We ran GGA-PBE on NiPd [P-3m1, no. 164] (uniaxial [1-100] strain of -0.75%) and found that its density of states within about 0.2 eV of the Fermi level is 1.985 states/eV per atom, its mean Fermi velocity is 1.986 10⁵ m/s, its spin polarisation near the Fermi level is -75.38 %, its largest spin moment on one atom is 0.815 μB, its energy relative to the unstrained cell is 0.352 meV/atom and its uniaxial stress, positive in tension is -1.147 GPa.
When ordered W0.5Mo0.5O3 [P4/mmm, no. 123] is calculated with DFT-LDA (remark: doubtful), the density of states within about 0.2 eV of the Fermi level is 0.089 states/eV per atom.
We ran GGA-PBEsol on W2CrAlN2 [P4mm, no. 99] (biaxially strained by -0.5% in the (001) plane) and found that its density of states within about 0.2 eV of the Fermi level is 0.596 states/eV per atom, its energy relative to the unstrained cell is 0.582 meV/atom and its mean in-plane stress, positive in tension is -2.089 GPa.
We ran GGA-PBE on Ti2ZrMoC4 [C2/m, no. 12] and found that its density of states within about 0.2 eV of the Fermi level is 0.345 states/eV per atom.
When TiCo [P-6m2] is calculated with WC, the density of states within about 0.2 eV of the Fermi level is 1.373 states/eV per atom and the mean Fermi velocity is 2.186 10⁵ m/s.
When Pt3PdGe4 [Pm, no. 6] (+2% strain along [010], no Poisson relaxation) is calculated with RPBE, the density of states within about 0.2 eV of the Fermi level is 0.270 states/eV per atom.
We ran GGA-PBE on Hf2NbN3 [P-3m1, no. 164] (uniaxial [0001] strain of +3%) and found that its density of states within about 0.2 eV of the Fermi level is 0.328 states/eV per atom and its uniaxial stress, positive in tension is 9.253 GPa.
We ran GGA-PBE on Ta2PdS6 [C2/m] (+3% uniaxial strain along [010], other dimensions held) and found that its density of states within about 0.2 eV of the Fermi level is 0.085 states/eV per atom.